crystal, case, theory, remark, result
bare monoclinic ZrO₂(-111), "reaction HfCl4 → HfCl3* + Cl* (dissociative adsorption), 1.33 nm² cell", r²SCAN+rVV10, -, d(Hf–O) at the TS (bond formed) 1.94 angstrom; d(Cl–Zr) at the TS (bond formed) 3.07 angstrom; transition-state interatomic distance of the Hf–Cl bond broken in the reaction 2.61 angstrom; lower bound on the magnitude of the imaginary frequency at the transition state 71 cm⁻¹
amorphous SiO2 with 4.1 F per nm², "reaction HfCp(NMe2)3 → Hf(C5H5)(NMe2)2* + NMe2* (opening one of the surface's Si-O bonds; HfCp(NMe2)3 = (cyclopentadienyl)tris(dimethylamido)hafnium), 1.45 nm² cell", r²SCAN+rVV10, one patch of a glass that a learned potential made; the slab has a lower form, d_TS(Hf–O) of the bond formed in the reaction 2.17 angstrom; d_TS(N–Si) of the bond formed in the reaction 1.78 angstrom; Hf–N separation at the saddle point for the bond that breaks 2.57 angstrom; O–Si separation at the saddle point for the bond that breaks 2.24 angstrom; lower bound on the magnitude of the imaginary vibrational frequency at the transition state 67 cm⁻¹
bare Mo(110), "reaction HfCp(OMe)3 → Hf(C5H5)(OMe)2* + OMe* (HfCp(OMe)3 = (cyclopentadienyl)trimethoxohafnium), 1.12 nm² cell", r²SCAN+rVV10, -, Hf–O separation at the saddle point for the bond that breaks 3.06 angstrom; lower bound on the magnitude of the imaginary vibrational frequency at the transition state 196 cm⁻¹
amorphous HfO₂ film surface with an areal OH density of 6.7/nm², "reaction HfCp2Me2 → Hf(C5H5)2Me* + Me* (HfCp2Me2 = bis(cyclopentadienyl)dimethylhafnium), 1.19 nm² cell", r²SCAN+rVV10, one patch of a glass that a learned potential made, d_TS(Hf–O) of the bond formed in the reaction 2.34 angstrom; d_TS(C–Hf) of the bond formed in the reaction 2.52 angstrom; Hf–C separation at the saddle point for the bond that breaks 2.72 angstrom; lower bound on the magnitude of the imaginary vibrational frequency at the transition state 341 cm⁻¹
(0001) surface of β-Si₃N₄ terminated by NH₂ (6.0 nm⁻²) and NH (6.0 nm⁻²), "etch step (*N)2(*NH)HfF + H2O(g) → (*N)2HfF(OH)···*NH2 (H2O adding across the Hf-N back bond (to *NH); Hf in place of the reacting Si atom; the site also has a dative bond to *NH), 1.50 nm² cell", r²SCAN+rVV10, -, Hf-O distance at the transition state (a bond that the reaction forms) 2.23 Å; N-H distance at the transition state (a bond that the reaction forms) 1.44 Å; oxygen–hydrogen separation in the transition state for the bond that breaks 1.10 angstrom; transition-state imaginary frequency ν‡ (lower limit) 439 cm⁻¹
amorphous Ta2O5 with 4.7 OH per nm², "reaction HfCl4 → HfCl3* + Cl*, 1.27 nm² cell", r²SCAN+rVV10, an unconfirmed saddle; one patch of a glass that a learned potential made; the slab has a lower form, d_TS(Hf–O) of the bond formed in the reaction 2.19 angstrom; d_TS(Cl–Ta) of the bond formed in the reaction 2.62 angstrom; Hf–Cl separation at the saddle point for the bond that breaks 2.95 angstrom; lower bound on the magnitude of the imaginary vibrational frequency at the transition state 66 cm⁻¹
bare C54-TiSi2(001), "reaction Hf(OiPr)4 → Hf(OiPr)3* + OiPr* (with further changes of bonds; Hf(OiPr)4 = tetraisopropoxohafnium), 1.57 nm² cell", r²SCAN+rVV10, other bonds change too; the slab has a lower form, Hf–O separation at the saddle point for the bond that breaks 2.87 angstrom; lower bound on the magnitude of the imaginary vibrational frequency at the transition state 53 cm⁻¹
amorphous InGaZnO₄ film surface with an areal OH density of 6.9/nm², "reaction Hf(NMe2)4 → Hf(NMe2)3* + NMe2* (Hf(NMe2)4 = tetrakis(dimethylamido)hafnium), 1.16 nm² cell", r²SCAN+rVV10, crowded by its periodic images; one patch of a glass that a learned potential made; the saddle may be that of another motion; the slab has a lower form, d_TS(Hf–O) of the bond formed in the reaction 2.11 angstrom; d_TS(N–Ga) of the bond formed in the reaction 1.87 angstrom; Hf–N separation at the saddle point for the bond that breaks 3.91 angstrom; lower bound on the magnitude of the imaginary vibrational frequency at the transition state 123 cm⁻¹
unpassivated β-Ga₂O₃(010), "reaction HfCl4 → HfCl3* + Cl* (dissociative adsorption), 1.37 nm² cell", r²SCAN+rVV10, -, d(Hf–O) at the TS (bond formed) 1.99 angstrom; d(Cl–Ga) at the TS (bond formed) 2.15 angstrom; transition-state interatomic distance of the Hf–Cl bond broken in the reaction 3.51 angstrom; lower bound on the magnitude of the imaginary frequency at the transition state 54 cm⁻¹